{"formula": "a-SiO2 with an OH site density of 4.1 sites/nm²", "case": "reaction O-H* + MoOCl4 → O-MoOCl3* + HCl at a full inhibitor layer of trimethoxy(propyl)silane (bound by Si(nPr)(OMe)3 + H* → SiC5H13O2* + CH4O; 2.8 per nm²), 1.45 nm² slab cell, gas phase at 10 Pa", "xc": "transition-state theory on rev-vdW-DF2//r²SCAN+rVV10", "remark": "not checked against measurements; one patch of a glass that a learned potential made; the slab has a lower form; with estimated vibrations", "log₁₀ of the net reaction rate per surface site (s⁻¹) at 250 °C, side reactions ignored": -25.7, "log₁₀ of the net reaction rate per surface site (s⁻¹) at 400 °C, side reactions ignored": -20.2, "log₁₀ of the net reaction rate per surface site (s⁻¹) at 550 °C, side reactions ignored": -16.7}